hexagonal YbZnIn(11-24) (space group P6_3/mmc), YbZnIn-terminated, with YbZnIn beneath by r²SCAN => outward displacement of the outermost In atoms relative to the slab centre -0.11 Å, outward displacement of the outermost Zn atoms relative to the slab centre -0.39 Å, outward displacement of the outermost Yb atoms relative to the slab centre -0.05 Å
B3 aluminum arsenide, complex formed by a vacancy on the As sublattice and an O-on-As substitution (V(As)–O(As)) by HSE (remark: the host may rearrange around O_As–v_As(-1); O_As–v_As can rearrange into a lower defect; shallow levels aren't counted) => q_min (most negative stable charge) -1 e
hexagonal TiCoGe(10-10) (space group P-62m), Co-terminated, with Ge beneath by r²SCAN => WF 4.24 eV
orthorhombic BiAuO3 (space group Pnma), vacancy on the O sublattice (V(O)), Wyckoff 8d, x = 0.12, y = 0.55, z = 0.69 by r²SCAN+rVV10 with HSE06 band edges (remark: further charges may be stable) => unpaired electron count at charge +1 1, unpaired electron count at charge 0 0.00
triclinic CsMoH2Br8 (space group P-1) by r²SCAN+U+rVV10 => volume 28.4 Å³ per atom
orthorhombic zinc orthostannate (Zn2SnO4) (space group Cmmm), Al-on-Sn substitution (Al(Sn)), under the most favorable growth conditions for the defect by r²SCAN with HSE06 band edges => formation energy with the Fermi level at midgap 1.69 eV
rock-salt CaO (space group Fm-3m), Ca vacancy by r²SCAN with HSE06 band edges => zero-phonon line for electron capture in charge state -1 3.88 eV, lattice relaxation energy for electron capture by the -1 charge state 0.92 eV, mean phonon energy ħω for electron capture at q = -1 50 meV, lower-bound Huang-Rhys factor for capture of an electron by the defect with charge -1 18.3, classical ΔEb for nonradiative electron capture at charge -1 2.39 eV, Eem (radiative e⁻ capture, initial charge -1) 2.96 eV
sphalerite-type cadmium telluride, complex formed by a vacancy on the Cd sublattice and a Br-on-Te substitution (V(Cd)–Br(Te)) by r²SCAN => E_bind for Br(Te)[+] + V(Cd)[2-] ⇌ (Br(Te)–V(Cd))[-] (positive means attraction) 0.95 eV
monoclinic Ti2Rh2SbAs (space group Pm), O-on-As substitution (O(As)), site at 0.25 0 0.24, multiplicity 1, Wyckoff letter a by r²SCAN with HSE06 band edges (remark: further charges may be stable) => unpaired electron count at charge 0 1, unpaired electron count at charge -1 0.00, unpaired electron count at charge -2 1, unpaired electron count at charge -3 0.00
monoclinic Sr2Zn2As3(010) (space group C2/m), Sr2Zn2As3-terminated, with Sr2Zn2As3 beneath by r²SCAN => γ_surf 0.76 J/m2
Na2Pd(OH)6 (space group P-3) by r²SCAN+rVV10 => dNN(O–H) 0.98 Å, dNN(Pd–O) 2.01 Å, dNN(Na–O) 2.31 Å
titanium dioxide (TiO2), vacancy-assisted diffusion of substitutional Y on Ti sites, rutile, charge state -5 by RPA+ on HSE06's orbitals (remark: The guest and the vacancy have formal charges of one sign, so they may repel, and be kept together only by the definition; this method missed its lab check) => barrier height for migration in the [0 0 1] direction 2.25 eV
monoclinic Cu3GaAl2Se6 (space group C2) by r²SCAN with HSE06 band edges => p-type Fermi-level pinning energy relative to the valence band maximum -0.23 eV, n-type doping limit below the CBM 0.86 eV
cubic In3AlSb4 (space group P-43m), native Sb interstitial (Sb(i)) by r²SCAN+rVV10 with HSE06 band edges => zero-phonon line for hole capture in charge state 0 0.49 eV, lattice relaxation energy for hole capture by the 0 charge state 0.34 eV
orthorhombic LaAsS3(100) (space group Pna2_1), S-terminated, with S beneath by r²SCAN => γ_surf 0.51 J/m2
cubic ZrNi4Ag(110) (space group F-43m), terminated by 2 Ni, with ZrNi2Ag beneath by r²SCAN => WF 4.18 eV